Computed values

We ran PBEsol on trigonal Cu<sub>3</sub>PdHg<sub>2</sub> (P-3m1) and found that its computed band gap is 0.00 eV.